Calculations on gaseous HfEtCl (name: chloro(ethyl)hafnium) with ωB97M-V//ωB97X-D3(BJ) yield a Hf 5d AO contribution to the excess-electron MO (optimized anion) of 91 %, a proportion of the added electron's orbital lying outside the occupied shells of the free atoms at the optimized anion geometry of 7 % and an rms radius of the anion orbital holding the extra electron after geometry relaxation of 1.6 Å.
With r2SCAN ΔSCF on HSE06 geometries, we obtain for an O atom (bonded to 4 Al at 1.86 to 2.07 Å; 2.8 Å from the defect's centre; 3.8 Å into the amorphous Al2O3 from the interface at the N face (000-1) of GaN) at interstitial H (charge -1; 5.0 Å into the amorphous Al2O3 from the interface at the N face (000-1) of GaN) in a stack of Al2O3-on-GaN heterostructure with (0001) substrate orientation (remark: atoms' shifts narrowly missed their lab check; one small model of the interface; the glass has partly ordered) an O 1s core-level shift with respect to the mean binding energy in the interior of a-Al2O3 without the defect of -0.85 eV.
With HSE06, we obtain for a vacancy of Si next to interstitial H in zinc-blende SiGe in F-43m (an ordered alloy, charge -2, spin 1/2, about Cs symmetry, nucleus: Si with 4 Ge at 2.40 to 2.42 Å, 6.3 Å from the atom with the most spin, mean of 2 alike) a site spin magnetisation (Voronoi-cell integration) of 0.018 electrons, a site-projected net spin of s character (PAW sphere) of 0.001 electrons and an integrated p spin density inside the atomic PAW sphere of 0.007 electrons.
Calculations on ZrNiGa in P-62m with PBEsol (remark: not checked against measurements; the phonons aren't converged; the lattice has imaginary phonons at 295 K in one or more functionals) yield a resistivity–mean free path product for transport along a, constant-λ approximation of 144 ×10⁻¹⁶ Ω m², a c-axis ρ₀λ figure of merit in the constant-mean-free-path approximation of 9.14 ×10⁻¹⁶ Ω m² and a directionally averaged resistivity–mean free path product, constant-λ approximation of 24.3 ×10⁻¹⁶ Ω m².
With ωB97M-V//ωB97X-D3(BJ), we obtain for gaseous ZrF3(NH3) (name: amminetrifluorozirconium) (remark: not checked against measurements) an EA (adiabatic) of 0.51 eV.
With PBEsol, we obtain for wurtzite Zn0.67Mg0.33O:Sn with 2.08% cation-site substitution and 2.08% of cation sites vacant for charge compensation (relaxed lattice parameters and positions (zero stress), one Zn30Mg16SnO48 SQS, no configurational averaging) (remark: not checked against measurements) an a-axis lattice constant of 3.268 Å and a unit-cell edge c of 5.126 Å.
Calculations on gaseous SnBrI3 (name: bromotriiodotin) with binary-encounter-Bethe (BEB) theory on Hartree-Fock orbitals with an ωB97M-V threshold (remark: not checked against measurements) yield a ⟨σ_ion v⟩ for Maxwellian electrons at kT_e = 2 eV of 8.6e-16 m³/s, a ⟨σ_ion v⟩ for Maxwellian electrons at kT_e = 3 eV of 6.9e-15 m³/s, a ⟨σ_ion v⟩ for Maxwellian electrons at kT_e = 5 eV of 4.2e-14 m³/s and a ⟨σ_ion v⟩ for Maxwellian electrons at kT_e = 10 eV of 1.9e-13 m³/s.
With PBEsol, we obtain for a Ru-on-Al antisite defect in B2 RuAl (remark: not checked against measurements) a defect relaxation volume of 1.9 Å^3, a defect-induced magnetic moment change ΔM of 2.1 Bohr magnetons, a dE_f/dε for biaxial strain in the (001) plane, tension positive of -27 meV/% and a strain derivative of the defect formation energy under uniaxial tension along [100] of -9 meV/%.
With r2SCAN, we obtain for the C self-interstitial in 4H-SiC in P63mc (4H polytype, charge -1, Cs symmetry, local vibrational mode: the 3rd highest of 4, mostly of atoms other than the defect's C) a change in harmonic wavenumber when one carbon-12 atom 1.43 Å from the defect's carbon is replaced by carbon-13 of -27.5 cm⁻¹.
With transition-state theory on r2SCAN+rVV10, we obtain for the reaction MoCl5 → MoCl4* + Cl* (dissociative adsorption) on pristine Rh(111) surface (surface cell area 0.99 nm²) (remark: this method missed its lab check on barriers; r2SCAN+rVV10's magnetism here may be an artefact) a log10 of the rate coefficient in s⁻¹ for crossing the barrier out of the adsorbed state at 100 °C of 10.6, a log10 of the rate coefficient in s⁻¹ for crossing the barrier out of the adsorbed state at 200 °C of 11.1, a log10 of the rate coefficient in s⁻¹ for crossing the barrier out of the adsorbed state at 300 °C of 11.4 and a log10 of the rate coefficient in s⁻¹ for crossing the barrier out of the adsorbed state at 400 °C of 11.6.
With HSE06 ΔSCF on r2SCAN geometries, we obtain for an In atom (neighbours O at 2.08, 2.11, 2.11, 2.14 and 2.34 Å; nearest metal In at 3.30 Å; 2.76 Å from the defect) at interstitial H (charge +1; as a hydroxyl; nearest metals Ga at 2.4 Å, In at 2.7 Å, In at 2.8 Å, Ga at 2.9 Å and Zn at 3.0 Å) in a-InGaZnO (In:Ga:Zn = 2:1:1) (remark: not checked against measurements; a learned potential made the glass; without the cell's charged background, about 0.2 eV higher per unit of positive charge) a core-electron binding energy shift ΔCEBE of In 3d from the In mean in the defect-free film of 0.01 eV.
With PBEsol, we obtain for substitutional B in cubic diamond (C) (q = -1) a B self-force constant (same in all directions) of 41.0 eV/Å².